Computed values

Q: What does r²SCAN+rVV10 give for SrGeI4 in P21/m?
A: The electron density-of-states effective mass is 2.13 m_e, the minimum directional electron effective mass is 0.24 m_e, the CB to CB+1 separation ΔE at the CBM k-point is 0.21 eV, the valence-band DOS effective mass is 7.19 m_e, the mh* along the lightest direction is 1.29 m_e and the largest principal effective mass of holes is 16.57 m_e.

Task: estimate the r²SCAN result for RbAgCl2 in Cmcm.
Answer: electron density-of-states effective mass 0.433 m_e, minimum directional electron effective mass 0.395 m_e, effective electron mass mn* in the direction of largest mass 0.476 m_e, CB to CB+1 separation ΔE at the CBM k-point 2.09 eV, valence-band DOS effective mass 2.981 m_e and mh* along the lightest direction 1.054 m_e

Q: What does r²SCAN+rVV10 give for BaMgSnSe4 in I-4?
A: The electron density-of-states effective mass is 0.55 m_e, the minimum directional electron effective mass is 0.50 m_e, the effective electron mass mn* in the direction of largest mass is 0.63 m_e, the CB to CB+1 separation ΔE at the CBM k-point is 1.99 eV, the valence-band DOS effective mass is 1.08 m_e and the mh* along the lightest direction is 0.87 m_e.

Q: What does r²SCAN give for HgAl2O4 in Fd-3m?
A: The electron density-of-states effective mass is 0.26 m_e, the minimum directional electron effective mass is 0.27 m_e, the effective electron mass mn* in the direction of largest mass is 0.27 m_e, the CB to CB+1 separation ΔE at the CBM k-point is 3.00 eV, the valence-band DOS effective mass is 5.46 m_e and the mh* along the lightest direction is 1.16 m_e.